{"formula": "amorphous 1:2:1 indium-gallium-zinc oxide", "case": "O atom (of a hydroxyl; neighbours Ga at 1.88 Å (which has 4 O), Zn at 2.07 Å (4 O); H at 0.969 Å; 0.97 Å from the defect) at interstitial H (charge -1; as a hydroxyl; nearest metals Ga at 2.4 Å, Zn at 2.6 Å, In at 3.0 Å, Ga at 3.1 Å and Ga at 3.5 Å)", "xc": "LAK on r2SCAN geometries", "remark": "such values missed their lab check; a learned potential made the glass; it may ionize in a larger cell; metals trap two of the electrons, and in HSE06 such forms are almost never as stable as charge +1; the sign means little, as η is near 1", "¹⁷O NMR quadrupolar coupling parameter C_Q [MHz]": -7.01, "quadrupolar asymmetry": 0.77}
{"formula": "InGaZnO4 in the amorphous phase", "case": "O atom (bonded to 2 In, 1 Ga and 1 Zn; to 3 In and 1 Zn without the defect; 3.80 Å from the defect) at an O vacancy with one H 3.5 Å away (charge -1; as H on metal; the missing O was bonded to 3 In and 1 Zn; the metals nearest to the vacant site are Zn at 1.5 Å, Zn at 1.7 Å, Zn at 1.8 Å, Zn at 2.4 Å and Zn at 3.2 Å)", "xc": "HSE06 on r2SCAN geometries", "remark": "such values missed their lab check; a learned potential made the glass; metals trap two of the electrons, and in HSE06 such forms are almost never as stable as charge +1; includes a lasting rearrangement of the glass", "¹⁷O NMR quadrupolar coupling parameter C_Q [MHz]": 2.55}
{"formula": "amorphous 3:2:1 indium-gallium-zinc oxide", "case": "O atom (bonded to 2 In and 2 Ga; 2.53 Å from the defect) at an O vacancy holding one H (charge -1; as H on metal; the missing O was bonded to 2 In and 2 Ga; nearest metals Ga at 1.6 Å, Ga at 1.7 Å, In at 2.5 Å, In at 2.9 Å and In at 3.5 Å)", "xc": "HSE06 on r2SCAN geometries", "remark": "such values missed their lab check; a learned potential made the glass; metals trap two of the electrons, and in HSE06 such forms are almost never as stable as charge +1; includes a lasting rearrangement of the glass", "¹⁷O NMR quadrupolar coupling parameter C_Q [MHz]": 3.91}
{"formula": "amorphous gallium-zinc oxide (2:1 Ga:Zn)", "case": "O atom (bonded to 2 Ga; 3.50 Å from the defect) at an O vacancy (charge 0; the missing O was bonded to 2 Ga and 1 Zn; nearest metals Ga at 1.2 Å, Ga at 1.5 Å, Zn at 2.7 Å, Ga at 3.5 Å and Zn at 3.6 Å)", "xc": "LAK on r2SCAN geometries", "remark": "such values missed their lab check; a learned potential made the glass; includes a lasting rearrangement of the glass", "¹⁷O NMR quadrupolar coupling parameter C_Q [MHz]": -4.80}
{"formula": "amorphous gallium-zinc oxide (5:1 Ga:Zn)", "case": "O atom (bonded to 3 Ga; 2.99 Å from the defect) (the higher in coupling of 2 such) at interstitial H (charge -1; as H on metal; nearest metals Ga at 1.6 Å, Zn at 1.9 Å, Ga at 3.0 Å, Ga at 3.2 Å and Ga at 3.2 Å)", "xc": "HSE06 on r2SCAN geometries", "remark": "such values missed their lab check; a learned potential made the glass; usually not the lowest form at this charge", "¹⁷O NMR quadrupolar coupling parameter C_Q [MHz]": 4.70}
{"formula": "amorphous In-Ga-Zn oxide (In:Ga:Zn = 2:3:1)", "case": "O atom (bonded to 3 In; 2.60 Å from the defect) at interstitial H (charge -1; as a hydroxyl; nearest metals Ga at 2.3 Å, Zn at 2.5 Å, Zn at 2.8 Å, Ga at 2.9 Å and In at 2.9 Å)", "xc": "HSE06 on r2SCAN geometries", "remark": "such values missed their lab check; a learned potential made the glass; it may ionize in a larger cell; metals trap two of the electrons, and in HSE06 such forms are almost never as stable as charge +1", "¹⁷O NMR quadrupolar coupling parameter C_Q [MHz]": 3.99}
{"formula": "Ga2O3 in the amorphous phase", "case": "O atom (bonded to 3 Ga; 3.54 Å from the defect) at an O vacancy holding two H (charge +2; as one H on metal and a hydroxyl; the missing O was bonded to 3 Ga; nearest metals Ga at 1.9 Å, Ga at 2.3 Å, Ga at 2.5 Å, Ga at 2.7 Å and Ga at 2.9 Å)", "xc": "DFT-r2SCAN", "remark": "such values missed their lab check; a learned potential made the glass", "¹⁷O NMR quadrupolar coupling parameter C_Q [MHz]": 6.78, "quadrupolar asymmetry": 0.56}
{"formula": "amorphous 2:1:3 indium-gallium-zinc oxide", "case": "O atom (bonded to 2 In and 2 Zn; 3.56 Å from the defect) at interstitial H (charge -1; as a hydroxyl; nearest metals Zn at 2.4 Å, Zn at 2.5 Å, Ga at 2.5 Å, In at 2.8 Å and Ga at 3.0 Å)", "xc": "DFT-r2SCAN", "remark": "such values missed their lab check; a learned potential made the glass; metals trap two of the electrons, and in HSE06 such forms are almost never as stable as charge +1; includes a lasting rearrangement of the glass", "¹⁷O NMR quadrupolar coupling parameter C_Q [MHz]": -3.01, "quadrupolar asymmetry": 0.62}
{"formula": "amorphous indium-zinc oxide (5:1 In:Zn)", "case": "O atom (bonded to 3 In; 3.87 Å from the defect) at an O vacancy (charge +2; the missing O was bonded to 3 In; nearest metals In at 2.1 Å, In at 2.1 Å, In at 2.7 Å, Zn at 3.0 Å and In at 3.8 Å)", "xc": "LAK on r2SCAN geometries", "remark": "such values missed their lab check; a learned potential made the glass", "¹⁷O NMR quadrupolar coupling parameter C_Q [MHz]": 3.03}
{"formula": "amorphous gallium-zinc oxide (1:1 Ga:Zn)", "case": "O atom (bonded to 1 Ga and 3 Zn; 3.03 Å from the defect) at an O vacancy (charge +2; the missing O was bonded to 2 Ga and 1 Zn; nearest metals Zn at 1.8 Å, Ga at 2.0 Å, Ga at 2.4 Å, Ga at 3.0 Å and Zn at 3.2 Å)", "xc": "DFT-r2SCAN", "remark": "such values missed their lab check; a learned potential made the glass", "¹⁷O NMR quadrupolar coupling parameter C_Q [MHz]": 3.84, "quadrupolar asymmetry": 0.61}
{"formula": "amorphous indium-zinc oxide (1:2 In:Zn)", "case": "O atom (bonded to 2 In and 2 Zn; 3.84 Å from the defect) at an O vacancy holding one H (charge +1; as H on metal; the missing O was bonded to 2 In and 2 Zn; nearest metals Zn at 1.9 Å, In at 2.1 Å, In at 2.2 Å, Zn at 2.7 Å and Zn at 3.4 Å)", "xc": "DFT-r2SCAN", "remark": "such values missed their lab check; a learned potential made the glass; includes a lasting rearrangement of the glass", "¹⁷O NMR quadrupolar coupling parameter C_Q [MHz]": 1.55, "quadrupolar asymmetry": 0.68}
{"formula": "amorphous In-Ga-Zn oxide (In:Ga:Zn = 1:4:1)", "case": "O atom (bonded to 3 Ga; 3.07 Å from the defect) at an O vacancy (charge +2; the missing O was bonded to 1 In and 2 Ga; nearest metals Ga at 2.1 Å, In at 2.1 Å, Ga at 2.6 Å, Ga at 3.0 Å and In at 3.5 Å)", "xc": "DFT-r2SCAN", "remark": "such values missed their lab check; a learned potential made the glass", "¹⁷O NMR quadrupolar coupling parameter C_Q [MHz]": 6.73, "quadrupolar asymmetry": 0.12}
{"formula": "amorphous indium-gallium oxide (1:2 In:Ga)", "case": "O atom (bonded to 1 In and 2 Ga; to 2 In and 1 Ga without the defect; 1.89 Å from the defect) at an O vacancy holding one H (charge +1; as H on metal; the missing O was bonded to 3 Ga; nearest metals Ga at 1.9 Å, Ga at 1.9 Å, Ga at 2.6 Å, In at 3.2 Å and Ga at 3.3 Å)", "xc": "HSE06 on r2SCAN geometries", "remark": "such values missed their lab check; a learned potential made the glass", "¹⁷O NMR quadrupolar coupling parameter C_Q [MHz]": 5.94}
{"formula": "amorphous indium-gallium oxide (2:1 In:Ga)", "case": "O atom (bonded to 2 In and 1 Ga at 1.81 to 2.12 Å), pristine, quenched model 7", "xc": "DFT-r2SCAN", "remark": "such values missed their lab check; a learned potential made the glass", "¹⁷O NMR quadrupolar coupling parameter C_Q [MHz]": 5.39, "quadrupolar asymmetry": 0.09}
{"formula": "amorphous indium-zinc oxide (2:1 In:Zn)", "case": "O atom (bonded to 4 In at 2.10 to 2.19 Å), pristine, quenched model 7", "xc": "HSE06 on r2SCAN geometries", "remark": "such values missed their lab check; a learned potential made the glass", "¹⁷O NMR quadrupolar coupling parameter C_Q [MHz]": 1.74}
{"formula": "amorphous indium-gallium oxide (1:1 In:Ga)", "case": "O atom (bonded to 3 In and 1 Ga; 2.99 Å from the defect) at interstitial H (charge -1; as H on metal; nearest metals In at 1.8 Å, Ga at 2.9 Å, Ga at 3.0 Å, Ga at 3.2 Å and Ga at 3.3 Å)", "xc": "LAK on r2SCAN geometries", "remark": "such values missed their lab check; a learned potential made the glass; usually not the lowest form at this charge", "¹⁷O NMR quadrupolar coupling parameter C_Q [MHz]": -0.56}
{"formula": "amorphous In-Ga-Zn oxide (In:Ga:Zn = 2:1:2)", "case": "O atom (neighbours Zn at 1.86 Å (which has 4 O), Zn at 1.95 Å (4 O), In at 2.02 Å (5 O); 2.81 Å from the defect) at an O vacancy holding one H (charge -1; as H on metal; the missing O was bonded to 1 Ga and 3 Zn; nearest metals Zn at 1.7 Å, Ga at 2.1 Å, Zn at 2.5 Å, Zn at 2.8 Å and In at 2.8 Å)", "xc": "HSE06 on r2SCAN geometries", "remark": "such values missed their lab check; a learned potential made the glass; it may ionize in a larger cell; metals trap two of the electrons, and in HSE06 such forms are almost never as stable as charge +1; the sign means little, as η is near 1", "¹⁷O NMR quadrupolar coupling parameter C_Q [MHz]": 3.58, "quadrupolar asymmetry": 0.95}
{"formula": "amorphous 5:1:3 indium-gallium-zinc oxide", "case": "O atom (bonded to 3 In and 1 Zn at 2.01 to 2.27 Å), pristine, quenched model 6", "xc": "DFT-r2SCAN", "remark": "such values missed their lab check; a learned potential made the glass", "¹⁷O NMR quadrupolar coupling parameter C_Q [MHz]": -2.77, "quadrupolar asymmetry": 0.74}
{"formula": "amorphous In-Ga oxide (In:Ga = 1:5)", "case": "O atom (bonded to 3 Ga; 3.32 Å from the defect) at interstitial H (charge -1; as a hydroxyl; nearest metals Ga at 2.4 Å, Ga at 2.5 Å, Ga at 2.5 Å, Ga at 2.7 Å and Ga at 2.8 Å)", "xc": "DFT-r2SCAN", "remark": "such values missed their lab check; a learned potential made the glass; metals trap two of the electrons, and in HSE06 such forms are almost never as stable as charge +1", "¹⁷O NMR quadrupolar coupling parameter C_Q [MHz]": 4.88, "quadrupolar asymmetry": 0.35}
{"formula": "amorphous gallium-zinc oxide (1:2 Ga:Zn)", "case": "O atom (neighbours Zn at 1.90 Å (which has 4 O), Zn at 1.96 Å (4 O), Zn at 2.01 Å (3 O), Zn at 2.06 Å (5 O); 3.57 Å from the defect) at an O vacancy holding one H (charge -1; as H on metal; the missing O was bonded to 1 Ga and 3 Zn; nearest metals Zn at 1.8 Å, Zn at 1.9 Å, Zn at 1.9 Å, Ga at 2.3 Å and Zn at 3.2 Å)", "xc": "DFT-r2SCAN", "remark": "such values missed their lab check; a learned potential made the glass; metals trap two of the electrons, and in HSE06 such forms are almost never as stable as charge +1", "¹⁷O NMR quadrupolar coupling parameter C_Q [MHz]": -1.68, "quadrupolar asymmetry": 0.67}
{"formula": "amorphous indium-zinc oxide (1:5 In:Zn)", "case": "O atom (bonded to 1 In and 4 Zn at 2.04 to 2.44 Å), pristine, quenched model 3", "xc": "HSE06 on r2SCAN geometries", "remark": "such values missed their lab check; a learned potential made the glass", "¹⁷O NMR quadrupolar coupling parameter C_Q [MHz]": -4.17}